## amorphous InGaZnO4 of low density (5.53 g/cm³), In atom (bonded to 4 O; to 5 O without the defect; 2.51 Å from the defect) at an O vacancy holding one H (charge -1; as H on metal; the missing O was bonded to 4 In; nearest metals In at 1.9 Å, In at 2.0 Å, In at 2.5 Å, In at 2.7 Å and Ga at 3.6 Å)
HSE06 on r2SCAN geometries results
remark: such values missed their lab check, which had only other elements; a learned potential made the glass; metals trap two of the electrons, and in HSE06 such forms are almost never as stable as charge +1; includes a lasting rearrangement of the glass
C_Q(¹¹⁵In): 289 MHz